At the HISS level, H-decorated O vacancy near the interface of amorphous HfO₂ on amorphous SiO₂ (5.5 Å into the amorphous HfO2 from interface 1) (remark: one site in one model; a lower structure may be missing; the passivant doesn't stay bonded at the defect; not checked against measurements) shows a binding energy with respect to atomic H (positive = exothermic binding), q = +2 → +2 of 1.91 eV, an energy released on binding a free H atom, with the Fermi level at the valence-band maximum of amorphous HfO₂ of 6.41 eV and a dissociation energy for release of a free H atom, E_F at midgap of a-HfO₂ of 3.24 eV.
According to HISS, Hf on Ga's site with added H near the interface of amorphous Al2O3 on β-Ga2O3(-201) (2.3 Å into the β-Ga2O3 from interface 1) (remark: one site in one model; its depth differs with its charge; not checked against measurements) has a binding energy (positive if bound) relative to a free H atom (Fermi level at the VBM of β-Ga2O3) of 5.96 eV, a binding energy (positive if bound) relative to a free H atom (Fermi level at mid-gap of β-Ga2O3) of 3.28 eV and a binding energy (positive if bound) relative to a free H atom (Fermi level at the CBM of β-Ga2O3) of 0.60 eV.
At the HISS level, the hydrogen–oxygen-vacancy complex in the vicinity of the Si(001)–HfO₂ interface (1.1 Å into the amorphous HfO2 from interface 1, the upper (001) face of Si against HfO2) (remark: one site in one model; includes a wider rearrangement of the stack; its depth differs with its charge; not checked against measurements) shows a binding energy relative to an isolated H atom with the Fermi level at the Si conduction band minimum (positive = bound) of 2.07 eV.
According to HISS, Mg on Ga's site with added H near the interface of SiO2 on the polar faces of GaN (3.5 Å into the GaN from interface 1, the Ga face, (0001), of GaN against SiO2) (remark: one site in one model; not checked against measurements) has a binding energy with respect to atomic H (positive = exothermic binding), q = 0 → 0 of 4.14 eV, a H binding energy E_b (free-atom reference, E_F at the GaN VBM, positive = bound) of 4.14 eV, a H binding energy E_b (free-atom reference, positive if bound, E_F at GaN midgap) of 2.46 eV and a hydrogen binding energy referenced to the isolated atom in the n-type limit (Fermi energy at the CBM of GaN, positive if favorable) of 0.43 eV.